rev-vdW-DF2 run on bilayer of α-In2Se3-type In2S3 (fourfold side down) on α-In2Se3-type In2S3 (fourfold side up) in AcBbA BaAcB stacking, sites lettered from the bottom, anions in capitals (remark: not checked against measurements; a layer's own planes slip at some shifts, so it may keep its form only by symmetry) finished: interlayer shear frequency ωS in the rigid-layer model = 13.7 1/cm, rigid-layer breathing mode frequency = 26.1 1/cm
rev-vdW-DF2 run on antiparallel bilayer of BN in Ab Cb stacking, sites lettered from the bottom, anions in capitals (remark: not checked against measurements) finished: interlayer shear frequency ωS in the rigid-layer model = 26.6 1/cm, rigid-layer breathing mode frequency = 84.2 1/cm
optB86b-vdW run on an antiparallel bilayer of H-MoTe2 in AbA CbC stacking, sites lettered from the bottom, anions in capitals (remark: not checked against measurements) finished: interlayer shear frequency ωS in the rigid-layer model = 9.8 1/cm, rigid-layer breathing mode frequency = 21.8 1/cm
rev-vdW-DF2 run on antiparallel bilayer of GaS in AbbA CbbC stacking, sites lettered from the bottom, anions in capitals (remark: not checked against measurements) finished: interlayer shear frequency ωS in the rigid-layer model = 16.5 1/cm, rigid-layer breathing mode frequency = 29.0 1/cm
optB86b-vdW run on bilayer of α-In2Se3-type Ga2S3 (fourfold side up) on α-In2Se3-type Ga2S3 (fourfold side down) in AbBcA BcAaB stacking, sites lettered from the bottom, anions in capitals (remark: not checked against measurements) finished: interlayer shear frequency ωS in the rigid-layer model = 17.4 1/cm, rigid-layer breathing mode frequency = 28.1 1/cm
rev-vdW-DF2 run on antiparallel bilayer of MoSe2 in AbA BaB stacking, sites lettered from the bottom, anions in capitals (remark: not checked against measurements) finished: interlayer shear frequency ωS in the rigid-layer model = 18.2 1/cm, rigid-layer breathing mode frequency = 31.0 1/cm
rev-vdW-DF2 run on parallel HfS2 homobilayer with the stacking sequence AbC BcA, sites lettered from the bottom, anions in capitals (remark: not checked against measurements) finished: interlayer shear frequency ωS in the rigid-layer model = 10.0 1/cm, rigid-layer breathing mode frequency = 30.6 1/cm
rev-vdW-DF2 run on bilayer of MoSSe (Se-Mo-S from the bottom) on MoSSe (S-Mo-Se from the bottom) in AbA BaB stacking, sites lettered from the bottom, anions in capitals (remark: not checked against measurements) finished: interlayer shear frequency ωS in the rigid-layer model = 20.6 1/cm, rigid-layer breathing mode frequency = 33.8 1/cm